FePt₂Ag (space group #123)
functional: WC
density of electronic states g(E) within roughly 0.2 eV on either side of the Fermi level: 0.661 states/eV per atom
average electron speed at the Fermi level: 5.118 10⁵ m/s
DOS spin polarization near EF: -31.11 %
highest spin magnetic moment among all atomic sites: 2.930 μB

Cd₂AuZn₃ (space group #166), (0001) in-plane biaxial strain of -1%
functional: DFT-PBEsol
cell volume per atom: 16.6 Å3/atom

Zr₆WPd (space group #139)
functional: SevenNet-0 (machine-learned potential)
lowest zone-centre optic mode frequency (negative when imaginary): 42.19 cm⁻¹

Cs₂HfBr₅I (space group #107), (110) in-plane biaxial strain of -1%
functional: DFT-r2SCAN
direction-averaged hole mass mh (harmonic mean): 0.935 m_e
energy difference ΔE with respect to the unstrained lattice: 0.540 meV/atom
mean in-plane stress σ∥ (positive = tensile): -0.195 GPa

FeRhNi4 (space group Amm2)
functional: DFT-PBEsol
cell volume per atom: 11.2 Å3/atom

Mg₂AlSi₂ (space group #71)
functional: DFT (LDA)
density of electronic states g(E) within roughly 0.2 eV on either side of the Fermi level: 0.316 states/eV per atom

Zr4PtSi4 (space group C2/m)
functional: HSE12s
density of electronic states g(E) within roughly 0.2 eV on either side of the Fermi level: 0.450 states/eV per atom

Ta₂Nb₂C₃ (space group #12)
functional: PET-MAD-S 1.6 (machine-learned potential)
E_f: -0.74 eV atom⁻¹